Task: estimate the rev-vdW-DF2 result for *CH2CHCHCO → *CHCHCHCO + *H over Rh(211) (remark: this method missed its lab check).
Answer: ETS − EIS, with the adsorbed reactant as initial state 0.58 eV and saddle-point energy with respect to the gaseous reactant -2.59 eV

Task: estimate the RPBE//rev-vdW-DF2 result for the surface dissociation step CH3C(C)CH2* + * → CH3C(C)CH* + H* on Al/Ni-terminated NiAl(110).
Answer: ETS − EIS, with the adsorbed reactant as initial state 1.23 eV

Task: estimate the rev-vdW-DF2 result for the reaction Mo((CH3)3CN)2(N(CH3)2)2* → Mo((CH3)3CN)2(CH3NCH2)(N(CH3)2)* + H* on Si-terminated hexagonal MoSi2(10-11) (remark: this method missed its lab check; further bonds break past the saddle).
Answer: ETS − EIS, with the adsorbed reactant as initial state 1.11 eV and saddle-point energy with respect to the gaseous reactant -1.24 eV

Task: estimate the RPBE//rev-vdW-DF2 result for the reaction CH3C(C)C* → CH3CC* + C* on Ir(111).
Answer: ETS − EIS, with the adsorbed reactant as initial state 1.12 eV

Q: What does RPBE//rev-vdW-DF2 give for *CH3NH → *CH3N + *H over Ru(10-11)?
A: The ETS − EIS, with the adsorbed reactant as initial state is 0.79 eV.

Q: What does rev-vdW-DF2 give for *Al(CH3)Cl → *Al(CH3) + *Cl over W(110) (remark: this method missed its lab check; a bond is so stretched that an adsorbate may be little more than its pieces)?
A: The ETS − EIS, with the adsorbed reactant as initial state is 0.02 eV.

Task: estimate the RPBE//rev-vdW-DF2 result for the surface dissociation step C2H4* + * → CH2CH* + H* on Al/Sc-terminated Al3Sc(111).
Answer: ETS − EIS, with the adsorbed reactant as initial state 1.09 eV and saddle-point energy with respect to the gaseous reactant 0.83 eV

Q: What does r2SCAN+rVV10//rev-vdW-DF2 give for the reaction CH2CHCH2* → CH2CH* + CH2* on Si-terminated PtSi(011) (axes b < a < c) (remark: the same calculation in rev-vdW-DF2 missed its lab check)?
A: The ETS − EIS, with the adsorbed reactant as initial state is 2.06 eV.

Q: What does optB88-vdW//rev-vdW-DF2 give for the surface reaction Ru(CH3CH(CH2)CH3)F4(ads) → RuF4(ads) + CH3CH(CH2)CH3(ads) on Al-terminated RuAl(100) (remark: the same calculation in rev-vdW-DF2 missed its lab check; only an estimate, as no saddle converged)?
A: The ETS − EIS, with the adsorbed reactant as initial state is 1.78 eV.

Task: estimate the r2SCAN+rVV10//rev-vdW-DF2 result for the surface dissociation step CH2N* + * → CH2* + N* on Al/Ir-terminated IrAl(110) (remark: the same calculation in rev-vdW-DF2 missed its lab check).
Answer: ETS − EIS, with the adsorbed reactant as initial state 2.21 eV

Task: estimate the optB88-vdW//rev-vdW-DF2 result for the reaction Sc(Me-amd)* → Sc(CH3NC(CH3)NCH2)* + H* on Sc/Si-terminated ScSi(010) (axes c < a < b) (Me-amd: N,N'-dimethylacetamidinate) (remark: the same calculation in rev-vdW-DF2 missed its lab check; the program warned about an electronic state; the barrier may be too low, as DFT didn't follow the whole path).
Answer: ETS − EIS, with the adsorbed reactant as initial state 1.01 eV

Task: estimate the rev-vdW-DF2 result for *N(CH3)2 → *CH3NCH2 + *H over Mo(110) (remark: this method missed its lab check).
Answer: ETS − EIS, with the adsorbed reactant as initial state 0.67 eV